Calculated properties

At the r2SCAN+rVV10 level, a-Si<sub>19.6</sub>Y<sub>12</sub>Al<sub>8.4</sub>O<sub>40.8</sub>N<sub>19.2</sub> (remark: a learned potential made the glass; this method failed its lab check; its conductivities tend to be low) shows a Allen-Feldman thermal conductivity at 300 K of 0.862 W/(m K) and a thermal diffusivity at 300 K of 0.404 mm²/s.
According to r2SCAN+rVV10, a-Si<sub>0.877</sub>N<sub>0.123</sub>:H (27 at.% H, density 2.388 g/cm³) (remark: a learned potential made the glass; this method failed its lab check; its conductivities tend to be low) has a Allen-Feldman thermal conductivity at 300 K of 0.631 W/(m K) and a thermal diffusivity at 300 K of 0.326 mm²/s.
At the r2SCAN+rVV10 level, a-Sn-Al-In-O (cation ratio Sn:Al:In = 49:40:11) (remark: a learned potential made the glass; this method failed its lab check; its conductivities tend to be low) shows a Allen-Feldman thermal conductivity at 300 K of 0.863 W/(m K) and a thermal diffusivity at 300 K of 0.345 mm²/s.
At the r2SCAN+rVV10 level, a-Zr-Al-O (cation ratio Zr:Al = 76:24) (remark: a learned potential made the glass; this method failed its lab check; its conductivities tend to be low) shows a Allen-Feldman thermal conductivity at 300 K of 1.03 W/(m K) and a thermal diffusivity at 300 K of 0.412 mm²/s.
At the r2SCAN+rVV10 level, amorphous Al82Si18 oxide (remark: a learned potential made the glass; this method failed its lab check; its conductivities tend to be low) shows a Allen-Feldman thermal conductivity at 300 K of 1.38 W/(m K) and a thermal diffusivity at 300 K of 0.586 mm²/s.
According to r2SCAN+rVV10, a-IGTO (In:Ga:Sn = 61:29:10) (remark: a learned potential made the glass; this method failed its lab check; its conductivities tend to be low) has a Allen-Feldman thermal conductivity at 300 K of 0.765 W/(m K) and a thermal diffusivity at 300 K of 0.307 mm²/s.
At the r2SCAN+rVV10 level, a-B-Si-Zr-O (cation ratio B:Si:Zr = 46:31:23) (remark: a learned potential made the glass; this method failed its lab check; its conductivities tend to be low) shows a Allen-Feldman thermal conductivity at 300 K of 0.639 W/(m K) and a thermal diffusivity at 300 K of 0.340 mm²/s.
According to r2SCAN+rVV10, amorphous Sb22Te59Se19 (remark: a learned potential made the glass; this method failed its lab check; its conductivities tend to be low) has a Allen-Feldman thermal conductivity at 300 K of 0.160 W/(m K) and a thermal diffusivity at 300 K of 0.135 mm²/s.
According to r2SCAN+rVV10, amorphous Sb25Ag7Ge7Se61 (remark: a learned potential made the glass; this method failed its lab check; its conductivities tend to be low) has a Allen-Feldman thermal conductivity at 300 K of 0.166 W/(m K) and a thermal diffusivity at 300 K of 0.121 mm²/s.
At the r2SCAN+rVV10 level, amorphous Ga12Se74Te14 (remark: a learned potential made the glass; this method failed its lab check; its conductivities tend to be low) shows a Allen-Feldman thermal conductivity at 300 K of 0.146 W/(m K) and a thermal diffusivity at 300 K of 0.111 mm²/s.
According to r2SCAN+rVV10, a-Ga-Si-W-O (cation ratio Ga:Si:W = 51:29:20) (remark: a learned potential made the glass; this method failed its lab check; its conductivities tend to be low) has a Allen-Feldman thermal conductivity at 300 K of 0.519 W/(m K) and a thermal diffusivity at 300 K of 0.268 mm²/s.
According to r2SCAN+rVV10, a-ITZO (In:Zn:Sn = 52:36:12) (remark: a learned potential made the glass; this method failed its lab check; its conductivities tend to be low) has a Allen-Feldman thermal conductivity at 300 K of 0.796 W/(m K) and a thermal diffusivity at 300 K of 0.308 mm²/s.
At the r2SCAN+rVV10 level, a-Si-Zr-Ta-O (cation ratio Si:Zr:Ta = 39:31:30) (remark: a learned potential made the glass; this method failed its lab check; its conductivities tend to be low) shows a Allen-Feldman thermal conductivity at 300 K of 0.697 W/(m K) and a thermal diffusivity at 300 K of 0.342 mm²/s.
At the r2SCAN+rVV10 level, amorphous Bi13Al8Te79 oxide (remark: a learned potential made the glass; this method failed its lab check; its conductivities tend to be low) shows a Allen-Feldman thermal conductivity at 300 K of 0.501 W/(m K) and a thermal diffusivity at 300 K of 0.245 mm²/s.
At the r2SCAN+rVV10 level, a-Sn-Zn-W-Ga-O (cation ratio Sn:Zn:W:Ga = 51:22:20:7) (remark: a learned potential made the glass; this method failed its lab check; its conductivities tend to be low) shows a Allen-Feldman thermal conductivity at 300 K of 0.695 W/(m K) and a thermal diffusivity at 300 K of 0.291 mm²/s.
According to r2SCAN+rVV10, a-Ti-Si-Nb-O (cation ratio Ti:Si:Nb = 35:33:32) (remark: a learned potential made the glass; this method failed its lab check; its conductivities tend to be low) has a Allen-Feldman thermal conductivity at 300 K of 0.794 W/(m K) and a thermal diffusivity at 300 K of 0.398 mm²/s.